Computed values

Crystal	Case	Theory	Remark	Result
bare GaN(10-10)	reaction H2O → OH* + H* (dissociative adsorption), 0.99 nm² cell	r2SCAN+rVV10	not checked against measurements	product energy referenced to the separated reactants -2.13 eV; energy of reaction from isolated reactants to product, at the best site identified -2.49 eV
the reaction CHCHCCHC* → CHCHCCH* + C* on Mo/Si-terminated tetragonal MoSi2(110)	-	harmonic transition-state theory on RPBE//rev-vdW-DF2	-	log10 k_fwd (s⁻¹) at 200 °C -1.0; log10 k_fwd (s⁻¹) at 300 °C 1.5; log10 k_fwd (s⁻¹) at 400 °C 3.2; lg(k_rev/s⁻¹) at 300 °C, site-normalised, unit coverages 1.4
C on N's site with added H near the interface of pseudomorphic Al0.25Ga0.75N on GaN(0001)	4.2 Å into the GaN from interface 1, the Ga face, (0001), of GaN against Al0.25Ga0.75N	DFT-HSE06	one site in one model; shallow levels aren't counted	charge state stable throughout the band gap of GaN 0.00 e
amorphous Ga-Zn oxide (Ga:Zn = 1:5)	Zn atom (bonded to 4 O; 2.81 Å from the defect) at interstitial H (charge +1; as a hydroxyl; nearest metals Zn at 2.4 Å, Ga at 2.5 Å, Zn at 2.6 Å, Ga at 2.6 Å and Zn at 2.8 Å)	HSE06 on r2SCAN geometries	such values missed their lab check; a learned potential made the glass	⁶⁷Zn quadrupole coupling constant (C_Q) 21.8 MHz
Al–N bond cleavage in Al(OH)2(H2O)-NHAl(OH)2(H2O) (AlN cluster model) by acetic acid in aqueous solution	3 further explicit waters, etchant at 1 mol/L, a path on which the metal first binds the new group	r2SCAN-D4/SMD//B3LYP-D4	this method missed its lab check; includes the metal's uptake of water; the metal may hold too few waters; forms with a further bridge, which can be much lower, were left out	ΔGRC relative to isolated reactants (T = 25 °C) -26.8 kJ mol⁻¹; activation free energy ΔG‡ from the isolated reactants to TS1 at 25 °C (H transfer with formation of the Al-O bond) -14.3 kJ mol⁻¹; Gibbs energy with respect to the infinitely separated reactants of the intermediate with the bond intact and a new group other than water coordinated to the metal at 25 °C -34.4 kJ mol⁻¹; G(product complex) − G(separated reactants) at 25 °C -85.6 kJ mol⁻¹
Si on Ga's site with added H near the interface of Al2O3 on GaN(0001)	3.5 Å into the GaN from interface 1, the Ga face, (0001), of GaN against Al2O3	DFT-HSE06	one site in one model; the passivant doesn't stay bonded at the defect; its depth differs with its charge	net spin polarization N↑ − N↓ in charge state +2 0.00 μB
short-circuited capacitor of (001)-oriented monoclinic HfO2 (space group P21/c) with (110)-oriented rhodium electrodes	8 cation planes thick, clamped to the polar phase's lattice, twofold axis a along the polar phase's long axis, fcc Rh strained to fit the film, abrupt single-domain model	r2SCAN+rVV10	not checked against measurements	out-of-plane zero-field polarization of the structure at the film center, relative to cubic fluorite 0.0 μC cm⁻²; D-field in the middle of the film 0.0 μC cm⁻²; out-of-plane strain εzz in the middle of the film (vs. bulk at the same in-plane lattice constants) 0.4 %
reaction Al(C2H5)3* → Al(C2H5)2* + C2H5* on Al/Rh-terminated RhAl(110) precovered with 4.0 C2H5 per nm²	1.01 nm² cell	rev-vdW-DF2	the barrier may be too high, as the path starts above the reactants' lowest state; the layer rearranges into a higher form than its reference, and a lower one may exist; the saddle is mainly another motion than the bond's breaking	r(Al···C) of the scissile bond in the transition structure 2.16 Å; magnitude of the imaginary frequency at the transition state in the rigid-slab approximation 80 cm⁻¹; Bader charge on the adsorbate in the transition state (net) 0.12 e; ΔZPE‡ (forward) 0.00 eV
amorphous In2O3	reaction In-O + CH3OH → In-OCH3 + H-O of one molecule with one In-O bond, mean over 3 typical bonds	rev-vdW-DF2 on r2SCAN+rVV10 geometries	the same calculation in r2SCAN+rVV10 missed its lab check on reaction energies; a learned potential made the glass; the search is unsure in glasses with a metal; many such bonds gave no path; at some sites the attacked bond doesn't fully break; at some sites it includes a lasting rearrangement of the glass	ΔrE relative to the infinitely separated molecule and glass, negative if exoergic 3.60 eV
cubic gallium arsenide	Cu_Ga-Li_i complex, charge -1, C3v symmetry, local vibrational mode: the 2nd highest of 2, 2-fold degenerate	DFT-r2SCAN	-	fraction of the mode's kinetic energy localized on the defect's Li atom 0.73; squared amplitude of the normalized mass-weighted eigenvector on a Ga atom 2.62 Å from the defect Li, largest of 3 such values 0.07; fraction of the mode's kinetic energy on a Ga atom 2.62 Å from the defect's Li atom (2nd largest fraction among 3 such atoms) 0.07; fraction of the mode's kinetic energy on a Ga atom 2.62 Å from the defect's Li atom (3rd largest fraction among 3 such atoms) 0.06
gaseous Nb(NEt2)2	name: bis(diethylamido)niobium	binary-encounter-Bethe (BEB) theory on G0W0 levels//ωB97X-D3(BJ)	not checked against measurements	total ionization cross section at an incident electron energy of 50 eV 35.6 Å²; total ionization cross section at an incident electron energy of 70 eV 36.9 Å²; total ionization cross section at an incident electron energy of 100 eV 35.4 Å²; total ionization cross section at an incident electron energy of 200 eV 27.6 Å²; total ionization cross section at an incident electron energy of 500 eV 16.0 Å²; total ionization cross section at an incident electron energy of 1000 eV 9.65 Å²
amorphous In-Ga mixed oxide with a molar In-to-Ga ratio of 1:2	Ga atom (bonded to 4 O at 1.81 to 1.86 Å), defect-free, quenched sample 8	LAK on r2SCAN geometries	such values missed their lab check; a learned potential made the glass	NQCC C_Q for Ga-71 13.9 MHz
shorted metal-ferroelectric-metal structure of Pca2_1 HfO2(001) with Ti-terminated TiN(111) as top and bottom electrodes	8 cation planes thick, rock-salt TiN strained to fit the film, abrupt single-domain model, polarization counted from cubic fluorite, with 1/2 O added and 1/2 H added for each outermost cation at its top interface	TASK on r2SCAN+rVV10 geometries	not checked against measurements; such voltages were far off in lab checks, mostly with the wrong sign	(φn^top − φn^bottom)/e at zero displacement field -0.08 V
the reactant complex of the gas-phase ligand exchange TaHCl4 + BH3 → TaH2Cl3 + BH2Cl	singlet	PBE0-D3(BJ)//ωB97X-D3(BJ)	not checked against measurements	H_rel (298 K, separated reactants as zero) -151.1 kJ mol⁻¹
OH-terminated α-cristobalite SiO2(101) with 4.9 OH nm⁻² as single silanols	reaction O-SiH3* + iPrOH → O-SiH2(OiPr)* + H2 (co-reactant's ligand exchange; following O-H* + SiH3(NiPr2) → O-SiH3* + HNiPr2; the grafted Si is bonded to one O of the surface), 1.63 nm² cell	HSE06-D3(BJ)//r2SCAN+rVV10 with a CCSD(T) cluster correction	r2SCAN+rVV10 missed its lab check on barriers; a higher saddle may lie on the way	activation energy Ea measured from the adsorbed state 1.66 eV; transition-state energy relative to the separated reactants 0.78 eV; backward activation energy from the adsorbed product complex 2.25 eV
CoH(PF3)4 adsorbed on Si-terminated CoSi2(111) precovered with 2.7 N(CH3)2 per nm²	1.49 nm² cell	rev-vdW-DF2	this method missed its lab check on clean surfaces	adsorption energy (negative values indicate binding) -0.81 eV; weakening of adsorption relative to the clean surface (positive if weaker) -0.26 eV